{"formula": "CaNiGa2", "sg": "Cmcm", "case": "crystal structure from r2SCAN, cell edges a, c, b in order of increasing length", "xc": "r2SCAN + spin-orbit coupling", "areal ballistic conductance for transport normal to the (111) plane [×10¹⁵ S/m²]": 0.611}
{"formula": "a-SiO2 with a surface OH coverage of 4.1 per nm²", "case": "reaction MoF6 → MoF5* + F* at a full inhibitor layer of (dimethylamino)trimethylsilane (bound by SiMe3(NMe2) + H* → SiC3H9* + C2H7N; 2.8 per nm²), A = 1.45 nm², P = 10 Pa", "xc": "transition-state theory on r2SCAN+rVV10", "remark": "not checked against measurements; from a constrained structure, not a true saddle; includes a rearrangement of the surface; one patch of a glass that a learned potential made; the slab has a lower form; with estimated vibrations", "log10 of the pre-exponential factor for the reaction from the adsorbed state in s⁻¹ at 400 °C": 12.4, "log10 of the first-order rate constant for reaction of the adsorbed species, in s⁻¹, at 400 °C": 5.3}
{"formula": "amorphous In-Ga-Zn-O (In:Ga:Zn = 3:1:2)", "case": "O atom (bonded to 4 In; 3.11 Å from the defect) at an O vacancy (charge +2; the missing O was bonded to 3 In and 1 Zn; nearest metals In at 2.4 Å, In at 2.5 Å, In at 2.6 Å, Zn at 2.8 Å and In at 3.5 Å)", "xc": "LAK on r2SCAN geometries", "remark": "such values missed their lab check; a learned potential made the glass", "¹⁷O C_Q [MHz]": 2.51}
{"formula": "Zn adatom on free-standing 1H-MoSe2 monolayer with a MoSe_3 vacancy cut from the upper face, one Mo removed with three of its Se neighbours", "xc": "RPBE on r2SCAN+rVV10 geometries", "remark": "the same calculation in r2SCAN+rVV10 missed its lab check", "depth of the deepest binding site below the free-atom energy (positive if bound) [eV]": 0.93, "energy of the transition state for crossing the sheet, with the free atom as zero [eV]": -0.75, "lowest-energy-site energy with respect to an adatom on the pristine monolayer [eV]": -1.06, "transition-state energy for passing through the sheet, relative to an adatom on the pristine sheet [eV]": -0.89}
{"formula": "Sr-doped antipolar orthorhombic Pbca ZrO2 with 3.12% Sr on the cation sites and 1.56% charge-compensating O vacancies on the O sites", "case": "epitaxial constraint: polar phase (001), biaxial strain +3%, orientation of lowest energy for this phase, 1 SQS, Zr31SrO63", "xc": "HSE06 on r2SCAN+rVV10 geometries", "remark": "not checked against measurements", "calculated energy gap (counting any defect levels) [eV]": 5.2}
{"formula": "CH2CH(a) → CH2C(a) + H(a) on the Si-terminated (112) face of the tetragonal polymorph of MoSi2", "xc": "rev-vdW-DF2", "remark": "not checked against measurements; the surface itself rearranges", "surface reaction energy ΔE, each adsorbate in its own cell [eV]": -0.24}
{"formula": "amorphous In-Ga-Zn-O (In:Ga:Zn = 1:3:2)", "case": "O atom (bonded to 1 In and 2 Ga; 3.16 Å from the defect) at interstitial H (charge +1; as a hydroxyl; nearest metals Ga at 2.3 Å, Zn at 2.4 Å, Zn at 2.7 Å, Zn at 2.7 Å and Ga at 3.2 Å)", "xc": "DFT (r2SCAN)", "remark": "such values missed their lab check; a learned potential made the glass", "¹⁷O C_Q [MHz]": 4.76, "electric field gradient asymmetry parameter": 0.73}
{"formula": "AlN(10-10) with one OH on each surface Al atom and one H on each surface N atom", "case": "N atom (in C6H18HfN3; bonded to 2 C and Hf; one of 3 alike) of the adsorbed product of the step O-H* + Hf(NMe2)4 → O-Hf(NMe2)3* + HNMe2, adsorbate coverage of 1.08 per nm²", "xc": "HSE06 ΔSCF on r2SCAN+rVV10 geometries", "remark": "its lab check passed, but had no case like this; the surface is metastable, as it has a lower form; the product may have lower forms", "binding energy Eb of the nitrogen 1s level with respect to the vacuum level of the surface without adsorbates (calibrated to one measured line) [eV]": 401.91, "nitrogen 1s core-electron binding energy shift (ΔCEBE) from the same level in the substrate [eV]": 0.02}